Computed values

barium magnesium germanide Ba2Mg6Ge3 (space group P-62m), elements: metals by DFT (r2SCAN) → lowest antisite pair formation energy 0.97 eV
Sc2OsSn intermetallic (space group P4/mmm) by r2SCAN+rVV10 → ΔHf -0.60 eV/atom
La2Rh2In intermetallic (space group C2/c), compare: mixture by PBEsol against the same mixture relaxed again → ΔE vs. competing-phase mixture (PBEsol) 18 meV/atom
Be2Sn2SbP3 (space group C2) by hybrid DFT (HSE06) → calculated energy gap 0.97 eV
PdBi (space group Cmc21), (111) surface by DFT (r2SCAN) → γ_surf 0.57 J/m2
tantalum germanide Ta3Ge2 (space group P4/mbm), (1 1 1) surface plane by DFT (PBEsol) → work function 4.64 eV
ZnHgGeS4 (space group I-4), elements: metals by DFT (r2SCAN) → lowest antisite pair formation energy 0.21 eV
orthorhombic Al6Mn by DFT (r2SCAN) → maximum local magnetic moment 1.62 μB, magnetization 0.00 T, magnitude of the spin polarisation of the Fermi-level density of states 0.00 %, energy gain of the FM state over the most stable alternative spin configuration -38 meV per magnetic atom
Lu2CoRu3 intermetallic (space group R-3m), (01-12) surface plane by DFT (r2SCAN) → γ_surf 2.13 J/m2
Mg3ZrCd4 (space group P4/mmm), (112) surface by DFT (r2SCAN) (remark: on (112), next to Cd and Zr) → r2SCAN final-state (FS) energy of H2 split into neighbouring adsorbates -0.85 eV
Dy2Zr2O7 (space group Fd-3m) by r2SCAN, with faces that a learned potential relaxed and DFT didn't → 5 nm particle formation energy from slabs optimized with a machine learning potential rather than DFT -3.661 eV/atom
sillenite-type Bi12GeO20 by HSEsol → ΔHf -1.25 eV/atom
yttrium lead sulfide Y4PbS2 (space group Cmcm) by DFT (r2SCAN) → total magnetic moment per atom 0.00 μB/atom
manganese vanadium oxide MnV2O5 (space group Cmcm) by r2SCAN+U → maximum local magnetic moment 3.94 μB, magnetization 0.00 T, energy gain of the FM state over the most stable alternative spin configuration -12 meV per magnetic atom
copper selenide Cu2Se3 (space group C2/c) by hybrid DFT (HSE06) → total magnetic moment per atom 0.00 μB/atom
bismuth indium telluride BiIn3Te2 (space group I4/mmm), F_i by r2SCAN+rVV10 → binding energy of an extra fluorine atom to the host lattice 2.50 eV, relaxation volume of one F interstitial 19.1 Å3, F-induced change in net cell magnetic moment (one atom added) 0.00 μB
lanthanum scandium selenide LaSc3Se6 (space group P21/m) by r2SCAN+rVV10 → atomic volume 23.9 Å3/atom
PbBi4S7 (space group Cm) by r2SCAN+rVV10 → total magnetic moment per atom 0.00 μB/atom
Ti32C24N8F (space group Cm), nonmagnetic calculation by DFT (r2SCAN) → ΔHf -1.23 eV/atom
Hf3ZrO8 (space group P1) by r2SCAN+rVV10 → B0 225 GPa
SnGe4O9 (space group C2), (1 1 0) surface plane by DFT (r2SCAN) (remark: may be polar) → γ_surf 0.99 J/m2
ordered GeSe0.5S0.5 (space group P21/m), neutral V_Ge by r2SCAN+rVV10 → net magnetic moment of the vacancy supercell relative to the pristine supercell 0.00 μB
cesium gallium phosphide CsGaP (space group P21/c) by hybrid DFT (HSE06) → calculated energy gap 1.22 eV
beta-Sr2CrO4 (space group Pna21) by r2SCAN+U → modulus of elasticity in shear 40 GPa, Young's modulus 101 GPa